Compound & Method & Remark & Gibbs adsorption energy within the harmonic approximation at 200 °C and 10 Pa [eV] & Gibbs adsorption energy within the harmonic approximation at 300 °C and 10 Pa [eV] & Gibbs adsorption energy within the harmonic approximation at 400 °C and 10 Pa [eV] \\
\hline
AlH(CH3)2 on the Al/Rh-terminated (110) surface of RhAl & optB88-vdW//rev-vdW-DF2 & the same calculation in rev-vdW-DF2 missed its lab check on binding energies; a bond is so stretched that an adsorbate may be little more than its pieces & -1.10 & -0.84 & -0.59 \\